According to HSE06 on r²SCAN geometries, an O atom (bonded to 3 In; 3.32 Å from the defect) at interstitial H (charge -1; as H on metal; nearest metals In at 1.9 Å, In at 1.9 Å, In at 2.8 Å, Ga at 3.0 Å and Ga at 3.1 Å) in amorphous mixed oxide of indium, gallium and zinc in the atomic proportions 2:3:1 (remark: such values missed their lab check; a learned potential made the glass; usually not the lowest form at this charge; includes a lasting rearrangement of the glass) has a ¹⁷O quadrupolar coupling constant C_Q of 5.34 MHz.
At the r2SCAN meta-GGA level, an O atom (bonded to 1 In and 3 Zn; 3.42 Å from the defect) at an O vacancy (charge 0; the missing O was bonded to 1 In and 2 Zn; nearest metals Zn at 1.7 Å, In at 1.8 Å, Zn at 2.3 Å, Zn at 3.4 Å and Zn at 3.5 Å) in amorphous In-Zn-O with In:Zn = 1:1 (remark: such values missed their lab check; a learned potential made the glass; the structure isn't a minimum in HSE06) shows a ¹⁷O quadrupolar coupling constant C_Q of 2.13 MHz and an asymmetry parameter of the nuclear quadrupole interaction of 0.21.
At the HSE06 on r²SCAN geometries level, an O atom (bonded to 4 In; 3.04 Å from the defect) at an O vacancy (charge +2; the missing O was bonded to 3 In; nearest metals In at 2.2 Å, In at 2.4 Å, In at 2.7 Å, Zn at 2.9 Å and In at 3.4 Å) in amorphous In-Zn-O with In:Zn = 5:1 (remark: such values missed their lab check; a learned potential made the glass) shows a ¹⁷O quadrupolar coupling constant C_Q of -2.05 MHz.
At the r2SCAN meta-GGA level, an O atom (bonded to 2 In and 1 Zn; 3.24 Å from the defect) at an O vacancy holding one H (charge -1; as H on metal; the missing O was bonded to 4 In; nearest metals In at 2.0 Å, In at 2.0 Å, In at 2.5 Å, In at 2.5 Å and Zn at 3.4 Å) in amorphous In-Ga-Zn oxide (In:Ga:Zn = 10:1:1) (remark: such values missed their lab check; a learned potential made the glass; it may ionize in a larger cell; metals trap two of the electrons, and in HSE06 such forms are almost never as stable as charge +1) shows a ¹⁷O quadrupolar coupling constant C_Q of 4.09 MHz and an asymmetry parameter of the nuclear quadrupole interaction of 0.58.
According to LAK on r²SCAN geometries, an O atom (bonded to 1 In, 1 Ga and 1 Zn; 2.27 Å from the defect) at an O vacancy with one H 2.2 Å away (charge -1; as H on metal; the missing O was bonded to 1 In and 2 Ga; the metals nearest to the vacant site are Ga at 1.0 Å, Ga at 1.8 Å, In at 2.7 Å, In at 3.0 Å and Zn at 3.4 Å) in amorphous mixed oxide of indium, gallium and zinc in the atomic proportions 2:1:1 (remark: such values missed their lab check; a learned potential made the glass; metals trap two of the electrons, and in HSE06 such forms are almost never as stable as charge +1) has a ¹⁷O quadrupolar coupling constant C_Q of 1.80 MHz.
At the r2SCAN meta-GGA level, an O atom (bonded to 3 Ga; 3.99 Å from the defect) at an O vacancy (charge 0; the missing O was bonded to 3 Ga; nearest metals Ga at 1.3 Å, Ga at 1.8 Å, Ga at 2.9 Å, Zn at 3.4 Å and Ga at 3.5 Å) in amorphous Ga-Zn-O with Ga:Zn = 2:1 (remark: such values missed their lab check; a learned potential made the glass; includes a lasting rearrangement of the glass) shows a ¹⁷O quadrupolar coupling constant C_Q of 5.96 MHz and an asymmetry parameter of the nuclear quadrupole interaction of 0.43.
At the r2SCAN meta-GGA level, an O atom (bonded to 1 In and 2 Ga; 2.78 Å from the defect) at an O vacancy (charge 0; the missing O was bonded to 1 In and 2 Ga; nearest metals Ga at 1.3 Å, In at 1.9 Å, Ga at 2.0 Å, Zn at 3.3 Å and Ga at 3.4 Å) in amorphous mixed oxide of indium, gallium and zinc in the atomic proportions 1:4:1 (remark: such values missed their lab check; a learned potential made the glass; the sign means little, as η is near 1) shows a ¹⁷O quadrupolar coupling constant C_Q of -3.57 MHz and an asymmetry parameter of the nuclear quadrupole interaction of 1.
According to LAK on r²SCAN geometries, an O atom (bonded to 3 Ga; 2.70 Å from the defect) at an O vacancy holding one H (charge -1; as H on metal; the missing O was bonded to 3 Ga; nearest metals Ga at 1.9 Å, Ga at 2.1 Å, Ga at 2.2 Å, Ga at 3.2 Å and Ga at 3.3 Å) in amorphous In-Ga-O with In:Ga = 1:5 (remark: such values missed their lab check; a learned potential made the glass; metals trap two of the electrons, and in HSE06 such forms are almost never as stable as charge +1) has a ¹⁷O quadrupolar coupling constant C_Q of 4.91 MHz.
According to HSE06 on r²SCAN geometries, an O atom (bonded to 2 Ga and 1 Zn at 1.83 to 1.99 Å) in amorphous Ga-Zn oxide (Ga:Zn = 5:1) (defect-free, quenched sample 6) (remark: such values missed their lab check; a learned potential made the glass) has a ¹⁷O quadrupolar coupling constant C_Q of 5.09 MHz.
At the LAK on r²SCAN geometries level, an O atom (bonded to 1 In and 2 Ga; 3.38 Å from the defect) at an O vacancy with one H 2.1 Å away (charge -1; as H on metal; the missing O was bonded to 1 Ga and 3 Zn; the metals nearest to the vacant site are Ga at 1.7 Å, Zn at 1.8 Å, Zn at 2.0 Å, Zn at 2.6 Å and Zn at 2.7 Å) in InGaZnO$_{4}$ quenched into the amorphous state at 270 K ps⁻¹ (remark: such values missed their lab check; a learned potential made the glass; it may ionize in a larger cell; metals trap two of the electrons, and in HSE06 such forms are almost never as stable as charge +1; includes a lasting rearrangement of the glass) shows a ¹⁷O quadrupolar coupling constant C_Q of 4.89 MHz.
At the LAK on r²SCAN geometries level, an O atom (bonded to 1 In and 4 Zn; 1.98 Å from the defect) at interstitial H (charge +1; as a hydroxyl; nearest metals Zn at 2.4 Å, Zn at 2.5 Å, Zn at 2.5 Å, In at 2.6 Å and Zn at 2.6 Å) in amorphous In-Zn-O with In:Zn = 1:2 (remark: such values missed their lab check; a learned potential made the glass; the sign means little, as η is near 1) shows a ¹⁷O quadrupolar coupling constant C_Q of -1.25 MHz.
According to HSE06 on r²SCAN geometries, an O atom (bonded to 3 In and 1 Zn at 1.92 to 2.34 Å) in amorphous mixed oxide of indium, gallium and zinc in the atomic proportions 3:1:1 (no defects, quench #5) (remark: such values missed their lab check; a learned potential made the glass) has a ¹⁷O quadrupolar coupling constant C_Q of 1.75 MHz.